Computed values

Mg$_6$MnSe$_8$ (Fm$\bar{3}$m, cubic) | r2SCAN + SOC | magnetic anisotropy constant: -0.078 MJ/m³ | magnetic anisotropy energy: -0.16 meV per magnetic atom
AgMnSe$_4$Zn$_2$ (I$\bar{4}$2m, tetragonal) | r2SCAN + SOC | magnetic anisotropy constant: -0.44 MJ/m³ | magnetic anisotropy energy: -0.52 meV per magnetic atom | spin magnetisation: 0.24 T